First-principles data

## atomic F adsorbed on Si-terminated hexagonal MoSi2(10-11)
detailed balance with unit sticking on r2SCAN+rVV10//rev-vdW-DF2 results
remark: the same calculation in rev-vdW-DF2 missed its lab check on binding energies
log10 of the desorption rate constant in s⁻¹ at 200 °C: -38.3
log10 of the desorption rate constant in s⁻¹ at 300 °C: -29.1
log10 of the desorption rate constant in s⁻¹ at 400 °C: -22.6

## CHCOH adsorbed on Ru(10-11)
detailed balance with unit sticking on optB88-vdW//rev-vdW-DF2 results
remark: the same calculation in rev-vdW-DF2 missed its lab check on binding energies
log10 of the desorption rate constant in s⁻¹ at 200 °C: -22.7
log10 of the desorption rate constant in s⁻¹ at 300 °C: -15.7
log10 of the desorption rate constant in s⁻¹ at 400 °C: -10.7

## SiH3Cl adsorbed on Si-terminated HfSi(210) (axes b < c < a)
detailed balance with unit sticking on r2SCAN+rVV10//rev-vdW-DF2 results
remark: the same calculation in rev-vdW-DF2 missed its lab check on binding energies
log10 of the desorption rate constant in s⁻¹ at 200 °C: -0.4
log10 of the desorption rate constant in s⁻¹ at 300 °C: 2.6
log10 of the desorption rate constant in s⁻¹ at 400 °C: 4.7

## adsorbed CH3C(O)CHCCH2 on Sc–Si-terminated ScSi(010) (lattice constants ordered c < a < b)
detailed balance with unit sticking on rev-vdW-DF2 results
remark: this method missed its lab check on binding energies; the program warned about an electronic state
log10 of the desorption rate constant in s⁻¹ at 200 °C: -19.9
log10 of the desorption rate constant in s⁻¹ at 300 °C: -13.1
log10 of the desorption rate constant in s⁻¹ at 400 °C: -8.3

## SiH3CH2CHCH2* on Co/Si-terminated CoSi(100)
detailed balance with unit sticking on r2SCAN+rVV10//rev-vdW-DF2 results
remark: the same calculation in rev-vdW-DF2 missed its lab check on binding energies; some starts fell apart, so it may be short-lived; the slab's lower magnetic state isn't used
log10 of the desorption rate constant in s⁻¹ at 200 °C: -7.7
log10 of the desorption rate constant in s⁻¹ at 300 °C: -3.1
log10 of the desorption rate constant in s⁻¹ at 400 °C: 0.1

## TaF3 adsorbed on Si-terminated TaSi2(10-12)
detailed balance with unit sticking on r2SCAN+rVV10//rev-vdW-DF2 results
remark: the same calculation in rev-vdW-DF2 missed its lab check on binding energies; some starts fell apart, so it may be short-lived
log10 of the desorption rate constant in s⁻¹ at 200 °C: -18.6
log10 of the desorption rate constant in s⁻¹ at 300 °C: -12.4
log10 of the desorption rate constant in s⁻¹ at 400 °C: -8.1

## HCHO on the (110) surface of molybdenum
detailed balance with unit sticking on optB88-vdW//rev-vdW-DF2 results
remark: the same calculation in rev-vdW-DF2 missed its lab check on binding energies
log10 of the desorption rate constant in s⁻¹ at 200 °C: -7.1
log10 of the desorption rate constant in s⁻¹ at 300 °C: -2.9
log10 of the desorption rate constant in s⁻¹ at 400 °C: 0.0

## HF* on Al/Co-terminated CoAl(110)
detailed balance with unit sticking on RPBE//rev-vdW-DF2 results
remark: the same calculation in rev-vdW-DF2 missed its lab check on binding energies
log10 of the desorption rate constant in s⁻¹ at 200 °C: 13.0
log10 of the desorption rate constant in s⁻¹ at 300 °C: 13.0
log10 of the desorption rate constant in s⁻¹ at 400 °C: 13.1

## CH3CH2I on the (111) surface of nickel
detailed balance with unit sticking on rev-vdW-DF2 results
remark: this method missed its lab check on binding energies
log10 of the desorption rate constant in s⁻¹ at 200 °C: 4.9
log10 of the desorption rate constant in s⁻¹ at 300 °C: 6.8
log10 of the desorption rate constant in s⁻¹ at 400 °C: 8.1

## CH3C(CH2)CCH on the Ru/Si-terminated CsCl-type RuSi(110) surface
detailed balance with unit sticking on rev-vdW-DF2 results
remark: this method missed its lab check on binding energies
log10 of the desorption rate constant in s⁻¹ at 200 °C: -5.8
log10 of the desorption rate constant in s⁻¹ at 300 °C: -1.3
log10 of the desorption rate constant in s⁻¹ at 400 °C: 1.8

## SiH3Cl* on Ni/Si-terminated NiSi(111)
detailed balance with unit sticking on optB88-vdW//rev-vdW-DF2 results
remark: the same calculation in rev-vdW-DF2 missed its lab check on binding energies
log10 of the desorption rate constant in s⁻¹ at 200 °C: 11.0
log10 of the desorption rate constant in s⁻¹ at 300 °C: 11.6
log10 of the desorption rate constant in s⁻¹ at 400 °C: 12.0

## CH2CHCCH* on Co/Si-terminated CoSi2(110)
detailed balance with unit sticking on r2SCAN+rVV10//rev-vdW-DF2 results
remark: the same calculation in rev-vdW-DF2 missed its lab check on binding energies
log10 of the desorption rate constant in s⁻¹ at 200 °C: -13.1
log10 of the desorption rate constant in s⁻¹ at 300 °C: -7.4
log10 of the desorption rate constant in s⁻¹ at 400 °C: -3.5